Calculations on rhombohedral BeHg3TeS3 (space group No. 160) with HSE06 yield a lattice parameter along the a axis of 8.143 Å, a lattice constant c of 10.32 Å, a density of 7.018 g/cm^3 and an average nearest-neighbor distance ⟨d_NN⟩ of 2.309 Å. Calculations on trigonal LaZrAg2Sb2 (space group No. 164) with SevenNet-0 (machine-learned potential) (remark: without LO-TO splitting) yield a highest Γ-point phonon frequency of 156 cm-1. Calculations on TaMnCrS6 (space group Cm) with r²SCAN+rVV10 yield a formation energy per atom of -1.06 eV/atom. With r²SCAN, we obtain for orthorhombic IrAl5 (space group No. 47) (+0.8% biaxial strain in the (010) plane) a lattice parameter along the a axis of 2.884 Å, a b lattice parameter of 3.765 Å, a lattice constant c of 8.307 Å, a density of 6.022 g/cm^3, an average nearest-neighbor distance ⟨d_NN⟩ of 2.675 Å and a shortest Ir–neighbor distance in the first coordination shell of 2.699 Å. With HSE06, we obtain for Ga2Al2B3P7 (space group Imm2) a conduction-band effective mass of 0.34 m0. With PBEsol, we obtain for monoclinic Cu2CdSnSeS3 (space group No. 8) a speed of sound (shear waves, polycrystal) of 2.172 km/s and a Debye temperature from elastic wave velocities of 261.5 K. Calculations on HfLu2Au (space group P4/mmm) with HISS yield a calculated band-gap energy of 0.00 eV. With r²SCAN, we obtain for tetragonal Mg3Pt2Au (space group No. 123) (-1.5% biaxial strain in the (110) plane) a lattice parameter along the a axis of 3.024 Å, a lattice constant c of 10.40 Å, a density of 11.53 g/cm^3, an average nearest-neighbor distance ⟨d_NN⟩ of 2.706 Å, a shortest Pt–neighbor distance in the first coordination shell of 2.683 Å and a distance from platinum to the furthest atom in its first coordination sphere of 3.024 Å. With r²SCAN, we obtain for orthorhombic Ga5AlN6 (space group No. 65) (-2% biaxial strain in the (001) plane) a V/N of 9.0 Å^3/atom. Calculations on rhombohedral Ta4Cr (space group No. 166) with r²SCAN yield a density of 15.40 g/cm^3, an average nearest-neighbor distance ⟨d_NN⟩ of 2.721 Å, a lattice parameter along the a axis of 4.553 Å, a lattice constant c of 13.98 Å and an average distance from the Ta site to the atoms in its nearest-neighbour shell of 2.905 Å. Calculations on tetragonal RuRh2Al3 (space group No. 123) with HSE06 yield a V/N of 13.1 Å^3/atom. Calculations on tetragonal ordered LiIn0.5Ga0.5Te2 (space group No. 82) with DD-PBE0 yield a calculated min. direct gap of 2.453 eV.